DFT results

Q: What does r2SCAN give for ScGa2Al3 in C2/c?
A: The unscreened plasma energy of free electrons is 5.75 eV, the least unscreened plasma energy over polarisations is 5.18 eV, the lowest plasmon is 14.95 eV, the plasmonic quality −ε1/ε2 at 633 nm is 0.35, the sunlight absorbed by an opaque piece is 28 % and the daylight through a 10 nm film is 11 %.

Q: What does r2SCAN give for ZrPt6Ga in P4/mmm, #123?
A: The unscreened plasma energy of free electrons is 3.66 eV, the least unscreened plasma energy over polarisations is 3.60 eV, the lowest plasmon is 23.85 eV, the sunlight absorbed by an opaque piece is 43 %, the daylight through a 10 nm film is 15 % and the width of hyperbolic range is 0.00 eV.

Task: estimate the r2SCAN result for Sr2Rh3 in Cmce, #64.
Answer: unscreened plasma energy of free electrons 3.09 eV, least unscreened plasma energy over polarisations 1.27 eV, lowest plasmon 8.68 eV, sunlight absorbed by an opaque piece 42 %, daylight through a 10 nm film 28 % and width of hyperbolic range 0.00 eV

Q: What does r2SCAN give for Ni3CuGa2 in P-3m1, #164?
A: The unscreened plasma energy of free electrons is 5.74 eV, the least unscreened plasma energy over polarisations is 5.26 eV, the lowest plasmon is 14.90 eV, the plasmonic quality −ε1/ε2 at 633 nm is 0.40, the sunlight absorbed by an opaque piece is 37 % and the daylight through a 10 nm film is 38 %.

Q: What does r2SCAN give for Sc4MnRh5 in P4/mmm, #123?
A: The unscreened plasma energy of free electrons is 4.03 eV, the lowest plasmon is 10.60 eV, the plasmonic quality −ε1/ε2 at 633 nm is 0.48, the sunlight absorbed by an opaque piece is 41 %, the daylight through a 10 nm film is 41 % and the width of hyperbolic range is 0.00 eV.

Q: What does r2SCAN give for HfTiNbRh in P4mm, #99?
A: The unscreened plasma energy of free electrons is 4.78 eV, the least unscreened plasma energy over polarisations is 3.28 eV, the lowest plasmon is 12.98 eV, the plasmonic quality −ε1/ε2 at 633 nm is 0.35, the sunlight absorbed by an opaque piece is 36 % and the daylight through a 10 nm film is 26 %.

Task: estimate the r2SCAN result for ZrRh4Al3 in R-3m, #166.
Answer: unscreened plasma energy of free electrons 3.76 eV, least unscreened plasma energy over polarisations 3.19 eV, lowest plasmon 18.86 eV, sunlight absorbed by an opaque piece 51 %, daylight through a 10 nm film 28 % and width of hyperbolic range 0.00 eV

Task: estimate the r2SCAN result for FeCo in Cmmm.
Answer: unscreened plasma energy of free electrons 7.07 eV, lowest plasmon 6.91 eV, plasmonic quality −ε1/ε2 at 633 nm 0.06, sunlight absorbed by an opaque piece 36 %, daylight through a 10 nm film 25 % and width of hyperbolic range 0.00 eV

Task: estimate the r2SCAN result for Hf4AlGeC2 in P-6m2, #187.
Answer: unscreened plasma energy of free electrons 4.26 eV, least unscreened plasma energy over polarisations 3.15 eV, lowest plasmon 19.51 eV, plasmonic quality −ε1/ε2 at 633 nm 0.18, sunlight absorbed by an opaque piece 46 % and daylight through a 10 nm film 32 %

Q: What does r2SCAN give for ScZn2In in P4/mmm, #123?
A: The unscreened plasma energy of free electrons is 6.16 eV, the least unscreened plasma energy over polarisations is 5.90 eV, the lowest plasmon is 12.83 eV, the plasmonic quality −ε1/ε2 at 633 nm is 0.06, the sunlight absorbed by an opaque piece is 38 % and the daylight through a 10 nm film is 24 %.

Q: What does r2SCAN give for Ni6GaAs in P4/mmm, #123?
A: The unscreened plasma energy of free electrons is 2.19 eV, the least unscreened plasma energy over polarisations is 2.02 eV, the lowest plasmon is 18.61 eV, the plasmonic quality −ε1/ε2 at 633 nm is 0.62, the sunlight absorbed by an opaque piece is 34 % and the daylight through a 10 nm film is 20 %.

Q: What does r2SCAN give for Sc6Ru5Pt in Cmmm?
A: The unscreened plasma energy of free electrons is 6.27 eV, the least unscreened plasma energy over polarisations is 6.07 eV, the lowest plasmon is 11.45 eV, the sunlight absorbed by an opaque piece is 41 %, the daylight through a 10 nm film is 35 % and the width of hyperbolic range is 0.00 eV.

Task: estimate the r2SCAN result for BaPd2InSi in P4/nmm, #129.
Answer: unscreened plasma energy of free electrons 4.28 eV, least unscreened plasma energy over polarisations 3.46 eV, lowest plasmon 11.97 eV, plasmonic quality −ε1/ε2 at 633 nm 0.52, sunlight absorbed by an opaque piece 35 % and daylight through a 10 nm film 40 %

Task: estimate the r2SCAN result for BaY2Ag3 in P4/mmm.
Answer: unscreened plasma energy of free electrons 4.25 eV, least unscreened plasma energy over polarisations 2.66 eV, lowest plasmon 10.07 eV, plasmonic quality −ε1/ε2 at 633 nm 0.18, sunlight absorbed by an opaque piece 42 % and daylight through a 10 nm film 49 %

Task: estimate the r2SCAN result for NiZn8 in I4/mmm, #139.
Answer: unscreened plasma energy of free electrons 7.88 eV, least unscreened plasma energy over polarisations 7.53 eV, lowest plasmon 12.74 eV, plasmonic quality −ε1/ε2 at 633 nm 0.93, sunlight absorbed by an opaque piece 24 % and daylight through a 10 nm film 19 %

Task: estimate the r2SCAN result for Sr2Ir3PdSi4 in P-4m2.
Answer: unscreened plasma energy of free electrons 3.89 eV, least unscreened plasma energy over polarisations 1.94 eV, lowest plasmon 16.92 eV, plasmonic quality −ε1/ε2 at 633 nm 0.96, sunlight absorbed by an opaque piece 35 % and daylight through a 10 nm film 40 %

Q: What does r2SCAN give for Ca4RhPd in C2/c, #15?
A: The unscreened plasma energy of free electrons is 2.90 eV, the least unscreened plasma energy over polarisations is 2.41 eV, the lowest plasmon is 8.25 eV, the plasmonic quality −ε1/ε2 at 633 nm is 0.49, the sunlight absorbed by an opaque piece is 42 % and the daylight through a 10 nm film is 43 %.

Q: What does r²SCAN+rVV10 give for InSn4Te5 in R-3m, #166?
A: The unscreened plasma energy of free electrons is 3.18 eV, the least unscreened plasma energy over polarisations is 3.01 eV, the lowest plasmon is 14.60 eV, the plasmonic quality −ε1/ε2 at 633 nm is 0.31, the sunlight absorbed by an opaque piece is 35 % and the daylight through a 10 nm film is 12 %.

Task: estimate the r2SCAN result for Sc2Ru4Al3 in P-3m1, #164.
Answer: unscreened plasma energy of free electrons 2.79 eV, lowest plasmon 18.46 eV, sunlight absorbed by an opaque piece 47 %, daylight through a 10 nm film 24 %, width of hyperbolic range 0.00 eV and mean interband ε2 from 800 to 2500 nm 26

Task: estimate the r2SCAN result for NbNi2Ir in Pmmn, #59.
Answer: unscreened plasma energy of free electrons 2.48 eV, least unscreened plasma energy over polarisations 2.43 eV, lowest plasmon 15.06 eV, sunlight absorbed by an opaque piece 38 %, daylight through a 10 nm film 11 % and width of hyperbolic range 0.00 eV

Q: What does r2SCAN give for ZrCrP in I4/mmm, #139?
A: The unscreened plasma energy of free electrons is 3.16 eV, the least unscreened plasma energy over polarisations is 2.87 eV, the lowest plasmon is 19.29 eV, the sunlight absorbed by an opaque piece is 47 %, the daylight through a 10 nm film is 20 % and the width of hyperbolic range is 0.00 eV.

Q: What does r2SCAN give for Ba3AlGe3 in Imm2, #44?
A: The unscreened plasma energy of free electrons is 2.37 eV, the least unscreened plasma energy over polarisations is 0.85 eV, the lowest plasmon is 10.75 eV, the sunlight absorbed by an opaque piece is 59 %, the daylight through a 10 nm film is 33 % and the width of hyperbolic range is 0.04 eV.

Task: estimate the r2SCAN result for Ni2ZrIn in Pmma, #51.
Answer: unscreened plasma energy of free electrons 3.68 eV, least unscreened plasma energy over polarisations 2.48 eV, lowest plasmon 13.50 eV, plasmonic quality −ε1/ε2 at 633 nm 0.19, sunlight absorbed by an opaque piece 39 % and daylight through a 10 nm film 23 %

Q: What does r2SCAN give for BaRh6Ge3Si in P-6m2, #187?
A: The unscreened plasma energy of free electrons is 3.09 eV, the least unscreened plasma energy over polarisations is 3.01 eV, the lowest plasmon is 17.43 eV, the sunlight absorbed by an opaque piece is 44 %, the daylight through a 10 nm film is 22 % and the width of hyperbolic range is 0.00 eV.